DFT results

[r²SCAN] Si in Fd-3m, V on Si's site at the Frank partial of vacancy type, Burgers vector 1/3⟨111⟩, line along ⟨110⟩, fault plane (111), core structure: 5/7 ring, with every atom fourfold, one defect per 15.4 Å of line (remark: not checked against measurements): ε(0/-1) − E_VBM in the bulk = 0.10 eV
[r²SCAN] SiC in F-43m, Nb on Si's site at the C core of the 90° Shockley partial, Burgers vector 1/6⟨112⟩, line along ⟨110⟩, glide plane (111), core structure: glide set, with the double-period reconstruction, one defect per 12.3 Å of line (remark: not checked against measurements): Fermi level above the bulk VBM at which the defect at the core changes between charge states +1 and 0 = 0.81 eV, Fermi level above the bulk VBM at which the defect at the core changes between charge states 0 and -1 = 1.20 eV
[r²SCAN] GaSb in F-43m, cubic, Cu_Ga at the Sb core of the 90° Shockley partial dislocation, Burgers vector 1/6⟨112⟩, line along ⟨110⟩, glide plane (111), core structure: glide set, with the double-period reconstruction, one defect per 17.3 Å of line (remark: not checked against measurements): ε(0/-1) − E_VBM in the bulk = 0.05 eV, ε(-1/-2) − E_VBM in the bulk = 0.14 eV
[r²SCAN] CdTe in F-43m, Te vacancy at the Cd core of the 30° Shockley partial, Burgers vector 1/6⟨112⟩, line along ⟨110⟩, glide plane (111), core structure: glide set, unreconstructed, one defect per 18.5 Å of line (remark: not checked against measurements): Fermi level above the bulk VBM at which the defect at the core changes between charge states 0 and -2 = 1.00 eV, ε(+2/0) − E_VBM in the bulk = 0.78 eV
[HSE06 on r²SCAN geometries] BAs in F-43m, cubic, Fe_B at the As core of the 30° Shockley partial dislocation, Burgers vector 1/6⟨112⟩, line along ⟨110⟩, glide plane (111), core structure: glide set, with its core atoms paired along the line, one defect per 13.5 Å of line (remark: not checked against measurements; includes the potential of a charged line, which depends on the cell): Fermi level above the bulk VBM at which the defect at the core changes between charge states 0 and -1 = 0.53 eV, Fermi level above the bulk VBM at which the defect at the core changes between charge states -1 and -2 = 0.84 eV
[r²SCAN] GaP in F-43m, Si on P's site at the P core of the 30° Shockley partial, Burgers vector 1/6⟨112⟩, line along ⟨110⟩, glide plane (111), core structure: glide set, with its core atoms paired along the line, one defect per 15.4 Å of line (remark: not checked against measurements): ε(0/-1) − E_VBM in the bulk = 0.08 eV
[HSE06 on r²SCAN geometries] GaN in P63mc, hexagonal, sodium on the gallium site at the undissociated basal-plane screw dislocation, Burgers vector 1/3⟨11-20⟩, line along ⟨11-20⟩, core structure: shuffle set, in the middle of a six-membered ring, one defect per 12.7 Å of line (remark: not checked against measurements): ε(-1/-2) − E_VBM in the bulk = 1.12 eV
[HSE06 on r²SCAN geometries] GaAs in F-43m, cubic, As vacancy in the core of the As-core 90° Lomer dislocation, Burgers vector 1/2⟨110⟩, line along ⟨110⟩, glide plane (001), core structure: 5/7 ring, one defect per 16.0 Å of line (remark: not checked against measurements; includes the potential of a charged line, which depends on the cell; the crystal between the cell's cores is strongly sheared): Fermi level above the bulk VBM at which the defect at the core changes between charge states +1 and -1 = 0.53 eV
[r²SCAN] AlP in F-43m, cubic, Zn interstitial at the P-core 30° Shockley partial dislocation, Burgers vector 1/6⟨112⟩, line along ⟨110⟩, glide plane (111), core structure: glide set, with its core atoms paired along the line, one defect per 15.5 Å of line (remark: not checked against measurements): ε(+2/0) − E_VBM in the bulk = 1.44 eV
[HSE06 on r²SCAN geometries] Ge in Fd-3m, cubic, Ge-site Ag at a perfect (undissociated) screw dislocation, Burgers vector 1/2⟨110⟩, line along ⟨110⟩, core structure: glide set, reconstructed with a double period, one defect per 16.1 Å of line (remark: not checked against measurements; an electronic state is unsure): ε(-2/-3) − E_VBM in the bulk = 0.71 eV